Relaxed structures from a DFT study of interstitial O near the interface of Hf0.5Zr0.5O2/SiO2 on Si(001)

They can include metastable forms and reference structures, such as a clean host or a free molecule. Learned potentials proposed many of the starting structures, and made any amorphous part.

A periodic cell (H4Hf17O131Si122Zr16), relaxed in r2SCAN:
290
Lattice="10.8885 0 0 0 10.8885 0 1.0861 -0.355 38.0228" pbc="T T T"
O 2.852 2.753 0.143
O 8.317 8.135 0.193
Si 4.036 3.874 0.284
Si 9.465 9.287 0.255
Si 1.596 1.748 0.42
Si 2.013 7.068 0.385
Si 4.108 9.409 0.409
Si 7.21 6.984 0.494
Si 7.519 1.817 0.567
Si 9.19 3.599 0.595
Si 0.246 8.171 1.537
Si 2.835 0.073 1.61
Si 5.681 2.804 1.646
Si 8.495 0.042 1.712
Si 3.04 5.485 1.723
Si 5.639 8.216 1.731
Si 0.106 2.789 1.849
Si 8.32 5.405 1.794
Si 4.276 1.404 2.97
Si 9.79 6.821 2.993
Si 1.533 9.557 2.993
Si 7.037 9.598 3.037
Si 1.564 4.184 3.066
Si 4.35 6.832 3.125
Si 9.789 1.322 3.191
Si 6.931 4.128 3.152
Si 5.634 0.054 4.375
Si 8.352 2.734 4.435
Si 2.933 2.766 4.37
Si 0.219 5.519 4.436
Si 2.916 8.218 4.38
Si 8.407 8.195 4.361
Si 0.263 -0.023 4.488
Si 5.653 5.496 4.528
Si 1.609 1.404 5.783
Si 6.981 1.394 5.776
Si 4.253 4.113 5.794
Si 9.734 4.124 5.768
Si 1.57 6.878 5.777
Si 7.061 6.869 5.798
Si 9.735 9.529 5.787
Si 4.286 9.575 5.756
Si 8.363 0.03 7.105
Si 0.215 2.762 7.124
Si 5.637 2.763 7.131
Si 2.911 5.505 7.127
Si 5.663 8.225 7.129
Si 2.954 0.052 7.153
Si 8.395 5.484 7.157
Si 0.206 8.194 7.156
Si 4.312 1.417 8.519
Si 9.715 1.397 8.467
Si 6.997 4.12 8.49
Si 1.56 4.152 8.485
Si 4.292 6.846 8.483
Si 9.744 6.845 8.531
Si 1.567 9.568 8.492
Si 7.025 9.585 8.496
Si 11.055 0.023 9.824
Si 8.347 2.745 9.843
Si 2.95 2.823 9.832
Si 2.948 8.219 9.846
Si 5.693 0.065 9.862
Si 5.643 5.483 9.853
Si 11.097 5.481 9.88
Si 8.366 8.218 9.869
Si 1.554 1.427 11.076
Si 9.681 4.121 11.19
Si 1.584 6.861 11.21
Si 6.982 6.856 11.209
Si 4.346 9.58 11.187
Si 7.022 1.405 11.281
Si 4.311 4.145 11.268
Si 9.701 9.583 11.258
Si 2.964 0.133 12.398
Si 11.056 2.704 12.444
Si 8.328 5.498 12.558
Si 2.959 5.556 12.602
Si 5.671 8.224 12.614
Si 11.107 8.22 12.563
Si 8.326 0.012 12.689
Si 5.671 2.772 12.656
Si 1.524 4.094 13.727
Si 1.659 9.656 13.736
Si 4.271 1.361 13.935
Si 9.769 1.378 13.939
Si 9.721 6.858 13.899
Si 7 4.172 14.027
Si 4.251 6.962 14.037
Si 6.984 9.533 14.129
Si 2.621 2.569 15.082
Si 10.918 5.243 15.07
Si 0.552 0.237 15.155
Si 8.707 3.027 15.199
Si 3.269 8.81 15.203
Si 5.083 10.441 15.236
Si 5.844 5.821 15.317
Si 8.229 7.903 15.405
O 1.562 1.439 15.611
O 9.823 4.148 15.681
O 7.06 6.82 15.762
H 0.795 5.893 16.158
O 3.05 3.367 16.432
O 8.133 2.275 16.533
H 5.367 -0.026 16.639
O 11.201 10.298 16.554
O 5.103 5.48 16.73
O 2.471 8.662 16.661
O 8.936 8.2 16.863
Si 1.296 9.415 17.514
O 6.446 3.638 17.945
Si 7.841 2.821 18.031
Si 2.557 3.468 17.972
O 1.041 4.094 18.045
O 9.98 6.038 18.035
Si 5.283 4.743 18.149
Si 9.758 7.639 18.148
O 11.214 8.338 18.233
O 9.209 3.586 18.479
O 2.605 2.004 18.633
O 3.792 4.303 18.647
Si 10.48 4.605 18.64
O 2.035 10.319 18.631
O 7.482 1.612 19.013
O 5.896 5.689 19.317
Si 2.046 0.788 19.521
O 8.894 8.009 19.512
O 11.395 1.179 19.873
O 6.523 10.213 19.935
O 10.732 4.799 20.213
Si 7.477 0.618 20.268
O 9.053 0.194 20.456
Si 6.39 5.285 20.815
O 2.915 0.583 20.864
O 7.808 4.566 21.031
Si 10.334 0.986 21.052
Si 9.078 8.316 21.086
Hf 5.93 8.931 21.29
O 5.292 4.259 21.463
O 6.44 6.776 21.518
O 10.413 8.954 21.527
O 7.054 1.255 21.679
O 3.199 5.745 21.737
O 9.984 2.395 21.829
Zr 9.718 4.465 21.819
O 9.051 6.758 21.858
O 4.184 8.217 21.96
O 7.805 8.863 21.98
O 1.624 7.78 22.147
O 2.929 3.098 22.188
Si 3.899 4.369 22.237
O 10.985 0.271 22.36
Si 3.038 7.183 22.435
O 10.333 6.45 22.475
O 5.299 10.368 22.6
Hf 3.227 1.017 22.767
Zr 0.69 9.22 23.151
O 11.26 4.402 23.265
O 2.58 9.982 23.342
Zr 7.508 6.676 23.435
Hf 6.612 0.865 23.585
O 4.931 1.953 23.669
O 1.668 1.738 23.772
Hf 10.481 1.589 23.949
O 3.853 4.58 23.899
O 8.814 4.907 23.934
O 6.433 5.025 23.85
O 8.439 2.01 24.026
O 3.342 7.185 24.102
O 5.856 7.614 24.158
Zr 4.424 9.218 24.205
Hf 1.921 3.732 24.278
Zr 10.473 5.973 24.709
O 11.514 7.824 24.73
O 10.634 -0.21 24.8
O 8.758 7.488 24.79
O 6.312 10.131 24.881
Zr 7.527 3.628 25.064
Hf 5.012 5.903 25.056
O 3.791 0.261 25.165
O 11.058 2.961 25.396
O 1.427 5.443 25.447
O 6.632 1.651 25.605
Zr 4.586 2.166 25.836
O 2.749 2.949 26.024
O 5.602 4.008 25.976
Hf 2.144 7.283 26.081
O 3.719 8.705 26.109
O 6.743 6.237 26.339
O 3.762 5.995 26.592
O 9.793 5.977 26.608
O 8.658 9.707 26.584
Hf 8.346 7.546 26.814
Hf 10.561 10.407 26.835
Zr 6.868 10.612 26.799
O 1.499 0.719 26.961
O 8.014 3.717 26.971
O 1.291 9.077 26.955
Zr 3.062 10.416 27.011
O 9.963 1.41 27.195
Hf 0.952 2.649 27.276
O 4.762 0.822 27.442
O 6.523 8.777 27.621
Zr 6.513 4.894 27.949
O 1.864 6.798 28.115
O 9.981 7.879 28.099
O 7.312 1.092 28.259
O 10.409 3.894 28.272
O 2.258 3.726 28.439
Hf 8.889 2.485 28.475
O 4.922 3.596 28.477
Zr 3.363 5.432 28.588
O 8.05 6.137 28.595
Hf 9.983 5.834 28.809
O 5.231 6.367 28.92
O 2.806 9.633 28.982
O 10.625 10.286 28.951
Zr 0.833 8.479 29.074
Zr 5.632 1.832 29.287
O 0.928 1.824 29.454
O 7.297 3.438 29.486
Hf 5.794 8.302 29.464
O 5.436 10.431 29.76
O 3.743 1.453 29.974
O 11.067 6.899 30.217
Hf 2.369 2.91 30.319
O 9.265 1.851 30.367
O 2.946 5.052 30.488
O 7.397 8.161 30.464
Hf 3.631 10.316 30.621
Zr 10.888 0.447 30.682
O 9.549 4.65 30.807
O 4.436 8.424 30.987
O 0.92 9.329 30.998
O 5.837 2.495 31.34
Zr 7.923 3.227 31.5
O 1.985 0.832 31.702
O 1.045 3.657 31.734
Si 10.574 4.484 32.033
Si 7.716 8.382 32.032
O 3.485 3.316 32.197
O 7.083 4.937 32.164
Hf 11.167 7.832 32.24
O 9.177 7.829 32.309
O 9.88 0.083 32.403
O 2.402 7.182 32.354
O 7.465 9.933 32.395
Si 4.839 2.567 32.625
Zr 2.513 5.146 32.582
O 7.791 1.682 32.733
O 11.223 5.785 32.725
O 3.232 9.808 32.789
O 6.507 7.581 32.864
Si 8.398 0.223 33.029
O 4.295 1.078 33.011
Hf 4.072 7.922 33.046
Si 2.775 0.447 33.093
O 9.755 3.576 33.145
O 4.741 5.922 33.068
Si 6.388 5.929 33.199
O 5.452 3.306 33.944
O 11.213 8.705 34.02
O 1.947 0.755 34.412
O 2.432 5.201 34.544
O 7.203 5.82 34.606
O 8.234 0.046 34.651
Si 9.985 3.425 34.804
O 3.42 7.619 34.911
O 11.511 2.865 35.14
O 8.79 2.497 35.335
O 9.271 7.459 35.333
O 3.488 2.542 35.417
O 9.65 4.9 35.366
Si 1.961 1.945 35.525
Si 5.114 2.801 35.472
Si 10.762 8.143 35.454
O 6.196 1.573 35.636
Si 8.504 6.051 35.564
Si 2.448 6.468 35.551
Si 7.806 1.238 35.655
O 11.831 6.993 35.849
O 5.44 3.827 36.7
O 10.806 9.245 36.679
O 1.867 1.274 36.998
O 2.885 5.902 37.011
O 7.885 5.994 37.066
O 8.166 0.789 37.155
H 5.838 9.625 37.218
H 10.765 3.665 37.289
O 4.108 7.92 37.961

A periodic cell (H4Hf17O131Si122Zr16), relaxed in r2SCAN:
290
Lattice="10.8885 0 0 0 10.8885 0 1.0861 -0.355 38.0228" pbc="T T T"
O 2.861 2.745 0.141
O 8.327 8.127 0.201
Si 4.04 3.872 0.288
Si 9.468 9.286 0.267
Si 1.6 1.747 0.416
Si 2.015 7.065 0.386
Si 4.115 9.403 0.419
Si 7.213 6.983 0.502
Si 7.52 1.813 0.569
Si 9.193 3.592 0.602
Si 0.251 8.164 1.544
Si 2.837 0.067 1.612
Si 8.492 0.035 1.718
Si 5.683 2.796 1.651
Si 3.038 5.477 1.726
Si 5.643 8.209 1.744
Si 8.322 5.397 1.799
Si 0.111 2.778 1.853
Si 4.281 1.393 2.975
Si 9.796 6.808 2.999
Si 1.54 9.546 2.999
Si 7.043 9.586 3.048
Si 1.569 4.17 3.072
Si 4.354 6.818 3.131
Si 9.793 1.309 3.195
Si 6.937 4.116 3.159
Si 5.637 0.04 4.384
Si 8.357 2.718 4.442
Si 2.937 2.751 4.377
Si 0.223 5.503 4.442
Si 2.921 8.202 4.386
Si 8.413 8.179 4.37
Si 0.267 -0.039 4.494
Si 5.656 5.479 4.535
Si 1.616 1.384 5.79
Si 6.989 1.375 5.783
Si 4.26 4.093 5.802
Si 9.741 4.104 5.777
Si 7.067 6.849 5.806
Si 1.577 6.858 5.784
Si 9.744 9.51 5.796
Si 4.293 9.555 5.764
Si 8.37 0.008 7.114
Si 0.221 2.739 7.133
Si 5.643 2.741 7.14
Si 2.918 5.483 7.135
Si 5.669 8.202 7.139
Si 2.959 0.029 7.162
Si 8.4 5.461 7.166
Si 0.213 8.171 7.165
Si 4.321 1.39 8.527
Si 9.723 1.371 8.478
Si 1.569 4.125 8.493
Si 7.006 4.093 8.5
Si 4.301 6.819 8.494
Si 9.753 6.818 8.54
Si 1.576 9.54 8.503
Si 7.036 9.558 8.505
Si 11.062 -0.01 9.835
Si 2.959 2.794 9.84
Si 5.702 0.035 9.87
Si 8.354 2.717 9.855
Si 11.105 5.45 9.888
Si 5.653 5.455 9.864
Si 2.956 8.189 9.859
Si 8.376 8.188 9.879
Si 1.564 1.393 11.082
Si 9.691 4.091 11.202
Si 1.591 6.827 11.222
Si 6.998 6.824 11.222
Si 4.36 9.545 11.198
Si 7.033 1.369 11.292
Si 4.322 4.112 11.277
Si 9.711 9.547 11.272
Si 2.975 0.097 12.402
Si 11.061 2.664 12.451
Si 2.969 5.518 12.611
Si 8.346 5.47 12.578
Si 5.689 8.188 12.628
Si 11.112 8.178 12.582
Si 8.335 -0.028 12.704
Si 5.684 2.738 12.665
Si 1.531 4.051 13.728
Si 1.678 9.612 13.738
Si 4.285 1.32 13.938
Si 9.732 6.823 13.941
Si 9.783 1.332 13.951
Si 7.023 4.13 14.035
Si 4.271 6.916 14.043
Si 7.003 9.49 14.154
Si 2.626 2.518 15.075
Si 10.935 5.194 15.089
Si 0.566 0.18 15.163
Si 8.723 2.979 15.217
Si 3.293 8.767 15.201
Si 5.097 10.404 15.243
Si 5.861 5.768 15.325
Si 8.237 7.862 15.464
O 1.572 1.387 15.612
O 9.844 4.094 15.703
O 7.061 6.776 15.794
H 0.831 5.833 16.168
O 3.049 3.318 16.424
O 8.141 2.223 16.545
H 5.368 -0.061 16.647
O 11.22 10.233 16.558
O 5.11 5.382 16.718
O 2.502 8.611 16.659
O 8.917 8.158 16.938
Si 1.316 9.342 17.513
Si 2.545 3.395 17.961
O 6.43 3.541 17.978
O 1.022 4.004 18.033
O 9.966 5.96 17.984
Si 7.83 2.729 18.054
Si 5.269 4.655 18.144
Si 9.784 7.562 18.186
O 11.254 8.238 18.213
O 9.192 3.509 18.52
O 2.6 1.926 18.607
O 3.774 4.23 18.644
Si 10.467 4.54 18.618
O 2.038 10.239 18.649
O 7.46 1.484 18.995
O 5.866 5.617 19.302
Si 2.011 0.73 19.504
O 9.034 7.894 19.611
O 11.344 1.117 19.781
O 6.492 10.056 19.962
Si 7.464 0.463 20.237
O 10.755 4.824 20.177
O 9.04 0.038 20.389
Si 6.336 5.228 20.807
O 2.836 0.571 20.879
Si 10.246 0.968 20.936
O 7.782 4.566 21.018
Si 9.134 8.089 21.221
Hf 5.862 8.822 21.344
O 5.292 4.143 21.459
O 6.284 6.702 21.521
O 9.773 2.388 21.579
O 7.066 1.113 21.654
Zr 9.689 4.503 21.743
O 3.29 5.723 21.695
O 3.959 8.239 21.842
O 10.365 8.913 21.759
O 9.158 6.625 21.962
O 7.773 8.676 22.009
O 2.884 3.096 22.193
Si 3.907 4.323 22.235
O 10.934 0.388 22.302
O 1.392 7.415 22.341
Si 3.009 7.1 22.458
O 5.249 10.32 22.615
Hf 3.176 1.013 22.774
O 0.822 6.119 22.826
O 11.031 3.879 23.203
Zr 7.56 6.704 23.346
Zr 11.429 9.438 23.346
O 2.488 9.914 23.308
Hf 6.595 0.857 23.559
O 4.915 1.944 23.621
O 1.682 1.729 23.823
Hf 10.458 1.846 23.752
O 6.453 5.054 23.835
O 3.849 4.577 23.891
O 8.859 5.006 23.934
O 8.409 2.104 23.95
O 3.323 7.187 24.1
O 5.817 7.657 24.052
Zr 4.388 9.229 24.22
Hf 1.868 3.784 24.271
Zr 10.435 6.116 24.725
O 10.615 -0.081 24.759
O 8.73 7.547 24.795
O 11.454 7.957 24.809
O 6.283 10.162 24.896
Zr 7.533 3.677 25.039
Hf 5.027 5.938 25.027
O 3.747 0.262 25.118
O 11.056 2.988 25.439
O 1.366 5.479 25.44
O 6.636 1.694 25.561
Zr 4.573 2.208 25.763
O 2.748 3.01 25.974
O 5.6 4.038 25.96
Hf 2.131 7.31 26.107
O 3.705 8.725 26.127
O 6.713 6.308 26.328
O 3.745 6.016 26.561
O 9.812 6.062 26.629
O 8.667 9.778 26.567
Zr 6.874 -0.21 26.791
Hf 8.326 7.62 26.823
Hf 10.568 10.501 26.802
O 1.512 0.778 26.96
O 8.012 3.784 26.954
O 1.288 9.141 26.966
Zr 3.058 10.462 27.014
O 9.963 1.471 27.228
Hf 0.944 2.704 27.276
O 4.747 0.896 27.394
O 6.545 8.836 27.619
Zr 6.508 4.954 27.93
O 1.862 6.852 28.114
O 9.952 7.944 28.125
O 7.296 1.172 28.239
O 10.405 3.964 28.282
O 2.27 3.77 28.423
Hf 8.884 2.563 28.475
O 4.916 3.684 28.489
Zr 3.37 5.478 28.582
O 8.032 6.199 28.583
Hf 9.969 5.899 28.823
O 5.221 6.437 28.899
O 10.624 10.35 28.932
O 2.799 9.692 28.987
Zr 11.701 8.546 29.071
Zr 5.622 1.908 29.267
O 0.917 1.886 29.459
O 7.287 3.506 29.481
Hf 5.795 8.358 29.458
O 5.432 10.487 29.725
O 3.74 1.509 29.955
O 11.067 6.952 30.218
Hf 2.363 2.964 30.311
O 9.249 1.907 30.363
O 2.936 5.103 30.477
O 7.391 8.199 30.466
Hf 3.64 10.375 30.616
Zr 10.877 0.501 30.671
O 9.539 4.705 30.816
O 4.448 8.487 30.988
O 0.892 9.384 30.995
O 5.833 2.54 31.329
Zr 7.916 3.274 31.499
O 1.982 0.88 31.689
O 1.042 3.71 31.732
Si 10.569 4.532 32.038
Si 7.708 8.428 32.033
O 3.485 3.366 32.186
O 7.076 4.983 32.165
Hf 11.16 7.883 32.241
O 2.399 7.232 32.346
O 9.171 7.878 32.312
O 9.872 0.136 32.394
O 7.456 9.983 32.381
Si 4.835 2.611 32.616
Zr 2.509 5.195 32.574
O 7.781 1.73 32.734
O 11.218 5.835 32.727
O 3.22 9.852 32.782
O 6.504 7.628 32.872
Si 8.391 0.27 33.02
O 4.288 1.119 32.99
Hf 4.065 7.97 33.046
Si 2.766 0.492 33.082
O 9.756 3.615 33.148
O 4.736 5.969 33.063
Si 6.382 5.975 33.201
O 5.446 3.34 33.941
O 11.206 8.741 34.028
O 1.94 0.794 34.401
O 2.432 5.234 34.535
O 8.233 0.078 34.641
O 7.197 5.857 34.608
Si 9.984 3.456 34.807
O 3.416 7.652 34.91
O 11.511 2.899 35.144
O 8.792 2.523 35.336
O 9.267 7.486 35.338
O 3.487 2.569 35.416
O 9.645 4.928 35.37
Si 1.96 1.975 35.525
Si 5.114 2.827 35.47
Si 2.448 6.495 35.549
Si 10.759 8.167 35.46
O 6.196 1.599 35.627
Si 8.498 6.078 35.568
Si 7.807 1.263 35.652
O 11.829 7.016 35.845
O 5.441 3.841 36.707
O 10.806 9.259 36.693
O 1.869 1.291 36.992
O 2.883 5.916 37.004
O 8.165 0.803 37.149
O 7.879 6.009 37.069
H 5.85 9.618 37.23
H 10.766 3.658 37.295
O 4.118 7.913 37.969

A periodic cell (H4Hf17O131Si122Zr16), relaxed in r2SCAN:
290
Lattice="10.8885 0 0 0 10.8885 0 1.0861 -0.355 38.0228" pbc="T T T"
O 2.869 2.75 0.24
Si 9.484 9.275 0.234
Si 4.05 3.871 0.261
Si 2.029 7.046 0.337
O 8.337 8.13 0.289
Si 1.605 1.74 0.408
Si 4.135 9.403 0.403
Si 7.533 1.807 0.534
Si 7.222 6.969 0.481
Si 9.214 3.592 0.584
Si 0.27 8.149 1.549
Si 2.855 0.062 1.623
Si 8.505 0.034 1.719
Si 5.701 2.793 1.661
Si 3.046 5.473 1.734
Si 5.656 8.204 1.749
Si 8.337 5.383 1.807
Si 0.112 2.771 1.869
Si 4.297 1.389 2.973
Si 9.809 6.8 2.991
Si 1.552 9.537 2.994
Si 7.059 9.581 3.039
Si 1.581 4.162 3.066
Si 4.359 6.817 3.127
Si 9.796 1.304 3.201
Si 6.949 4.111 3.163
Si 5.653 0.035 4.395
Si 2.949 2.743 4.393
Si 2.93 8.199 4.404
Si 8.425 8.17 4.381
Si 8.365 2.714 4.464
Si 0.231 5.492 4.454
Si 5.66 5.473 4.544
Si 0.274 10.839 4.502
Si 1.621 1.374 5.795
Si 6.999 1.366 5.795
Si 4.27 4.087 5.811
Si 9.752 4.096 5.787
Si 1.587 6.847 5.789
Si 7.073 6.839 5.809
Si 9.755 9.501 5.803
Si 4.305 9.551 5.769
Si 8.38 -0.003 7.137
Si 2.966 0.019 7.18
Si 0.229 2.728 7.155
Si 5.651 2.732 7.162
Si 2.927 5.474 7.158
Si 8.405 5.451 7.184
Si 0.222 8.16 7.185
Si 5.677 8.193 7.157
Si 4.327 1.378 8.54
Si 9.731 1.361 8.496
Si 1.576 4.114 8.507
Si 7.013 4.083 8.517
Si 4.311 6.812 8.511
Si 1.586 9.53 8.517
Si 7.041 9.547 8.518
Si 9.758 6.808 8.55
Si 5.705 0.021 9.899
Si 11.07 -0.022 9.865
Si 8.355 2.701 9.888
Si 2.964 2.78 9.865
Si 5.662 5.444 9.896
Si 11.11 5.439 9.91
Si 2.965 8.183 9.891
Si 8.38 8.175 9.902
Si 1.577 1.377 11.104
Si 9.696 4.081 11.217
Si 1.596 6.817 11.236
Si 7.005 6.819 11.244
Si 4.37 9.533 11.231
Si 7.032 1.35 11.319
Si 4.326 4.095 11.296
Si 9.713 9.532 11.291
Si 2.983 0.093 12.46
Si 11.068 2.648 12.481
Si 2.97 5.506 12.635
Si 8.354 5.46 12.615
Si 11.115 8.161 12.613
Si 8.332 -0.054 12.739
Si 5.678 2.72 12.703
Si 5.7 8.174 12.677
Si 1.527 4.05 13.739
Si 1.682 9.588 13.759
Si 4.285 1.316 14.004
Si 9.793 1.303 13.956
Si 7.015 4.124 14.041
Si 9.749 6.803 13.97
Si 4.266 6.901 14.065
Si 7.011 9.468 14.207
Si 2.602 2.54 15.141
Si 0.564 0.144 15.223
Si 8.718 2.958 15.223
Si 10.954 5.179 15.154
Si 3.283 8.741 15.256
Si 5.103 10.393 15.309
Si 5.837 5.736 15.392
Si 8.26 7.816 15.531
O 1.557 1.373 15.592
O 9.846 4.066 15.654
O 7.056 6.747 15.763
H 0.853 5.789 16.242
O 2.929 3.4 16.45
O 8.098 2.19 16.486
O 11.235 10.179 16.582
H 5.394 -0.078 16.707
O 2.469 8.54 16.664
O 5.077 5.381 16.76
O 8.956 8.044 16.971
Si 1.313 9.284 17.586
O 6.424 3.531 17.894
Si 7.804 2.684 18.034
Si 2.511 3.37 18.046
O 10.03 5.856 18.04
O 1.006 3.966 18.206
Si 5.272 4.625 18.205
O 11.245 8.178 18.24
Si 9.797 7.44 18.272
O 2.619 1.84 18.497
O 9.175 3.433 18.454
O 2.094 10.187 18.646
O 3.78 4.176 18.67
Si 10.42 4.45 18.821
O 7.413 1.388 18.85
O 5.884 5.581 19.328
Si 2.071 0.697 19.513
O 8.984 7.721 19.631
O 11.399 1.056 19.756
O 6.586 10.033 19.912
Si 7.466 0.492 20.207
O 9.058 0.147 20.364
O 10.533 4.649 20.375
O 2.94 0.614 20.838
Si 6.318 5.205 20.877
Si 10.35 0.891 20.971
O 7.737 4.491 21.032
Si 9.199 7.946 21.251
Hf 5.975 8.791 21.317
O 6.984 1.291 21.496
O 5.22 4.147 21.456
O 10.409 8.882 21.543
O 6.326 6.674 21.55
O 10.018 2.291 21.734
O 3.259 5.78 21.706
O 4.116 8.254 21.866
O 7.86 8.57 22.009
Zr 9.471 4.282 22.064
O 9.264 6.543 22.082
O 2.776 3.187 22.17
O 1.531 7.651 22.242
O 11.059 0.218 22.263
Si 3.847 4.374 22.252
Si 3.02 7.202 22.424
O 5.58 10.211 22.627
Hf 3.055 1.086 22.795
O 11.172 4.762 23.207
Zr 0.696 9.258 23.151
O 2.613 9.977 23.216
Zr 7.583 6.8 23.434
Hf 6.843 0.841 23.456
O 4.801 1.889 23.567
O 8.48 2.734 23.64
O 1.461 1.818 23.667
O 8.629 0.182 23.765
Hf 10.217 1.433 23.84
O 6.413 5.114 23.806
O 3.805 4.584 23.903
O 8.794 5.157 24.062
O 3.363 7.215 24.087
Hf 1.751 3.783 24.178
O 5.858 7.697 24.151
Zr 4.429 9.284 24.173
Zr 10.476 6.115 24.764
O 11.528 7.889 24.76
O 10.969 10.649 24.834
O 8.785 7.629 24.853
Hf 5.001 5.963 25.004
O 6.058 10.283 25.027
O 3.557 0.338 25.113
Zr 7.504 3.81 25.058
O 10.952 3.022 25.289
O 6.749 1.801 25.398
O 1.399 5.483 25.492
Zr 4.578 2.229 25.589
O 2.703 2.982 25.883
O 5.545 4.067 25.99
Hf 2.167 7.348 26.086
O 3.717 8.783 26.098
O 6.766 6.28 26.323
O 3.778 6.077 26.587
O 8.728 9.779 26.563
Zr 6.964 -0.158 26.711
O 9.798 6.04 26.652
Hf 8.345 7.651 26.831
Hf 10.629 10.478 26.784
O 7.981 3.783 27.025
O 1.32 9.137 26.987
Zr 3.099 10.535 26.965
O 1.513 0.824 27.097
O 9.942 1.479 27.125
Hf 0.924 2.747 27.117
O 4.788 0.981 27.323
O 6.608 8.882 27.614
Zr 6.515 4.98 27.951
O 1.84 6.836 28.111
O 9.981 7.94 28.127
O 7.291 1.186 28.228
O 10.415 3.946 28.262
Hf 8.894 2.547 28.437
O 2.251 3.759 28.375
Zr 3.367 5.477 28.54
O 4.901 3.754 28.577
O 8.047 6.195 28.634
Hf 9.985 5.892 28.781
O 5.203 6.491 28.91
O 2.822 9.654 28.982
O 10.638 10.343 28.958
Zr 0.848 8.54 29.053
Zr 5.6 1.915 29.194
Hf 5.808 8.399 29.41
O 0.861 1.912 29.538
O 7.287 3.48 29.496
O 5.405 10.499 29.7
O 3.717 1.502 29.93
O 11.059 6.95 30.237
Hf 2.354 2.967 30.251
O 9.202 1.859 30.37
O 2.874 5.127 30.46
O 7.392 8.239 30.459
Hf 3.616 10.371 30.589
Zr 10.87 0.491 30.661
O 9.554 4.641 30.85
O 4.482 8.506 31.016
O 0.94 9.371 31.005
O 5.857 2.466 31.335
Zr 7.922 3.224 31.455
O 2.009 0.85 31.715
O 1.079 3.687 31.771
Si 7.713 8.442 32.018
O 3.527 3.38 32.144
Si 10.595 4.498 32.054
O 7.103 4.947 32.186
Hf 11.161 7.856 32.176
O 9.172 7.898 32.332
O 9.888 0.121 32.431
O 2.409 7.227 32.354
O 7.449 9.987 32.415
Zr 2.525 5.186 32.515
Si 4.848 2.6 32.59
O 11.225 5.817 32.739
O 7.805 1.742 32.822
O 3.261 9.845 32.845
O 6.527 7.616 32.869
Si 8.407 0.266 33.026
Hf 4.092 7.969 32.993
Si 2.785 0.477 33.094
O 4.285 1.153 33.086
O 4.755 5.957 33.063
O 9.811 3.587 33.201
Si 6.399 5.965 33.174
O 5.445 3.344 33.941
O 11.244 8.7 34.024
O 1.951 0.787 34.428
O 2.436 5.202 34.529
O 7.209 5.855 34.615
O 8.259 0.052 34.67
Si 10.009 3.443 34.824
O 3.456 7.638 34.931
O 11.527 2.895 35.235
O 8.838 2.511 35.426
Si 5.125 2.817 35.437
O 9.658 4.905 35.43
O 9.299 7.466 35.396
Si 10.803 8.13 35.429
Si 1.976 1.966 35.523
O 3.504 2.558 35.503
Si 8.512 6.061 35.544
Si 2.48 6.477 35.497
Si 7.824 1.256 35.63
O 6.216 1.609 35.662
O 11.875 7.012 35.91
O 5.448 3.829 36.714
O 10.819 9.24 36.693
O 1.881 1.273 37.018
O 2.919 5.885 36.991
O 7.885 6.005 37.074
O 8.143 0.777 37.163
H 5.868 9.618 37.22
H 10.836 3.704 37.318
O 4.13 7.912 38.009
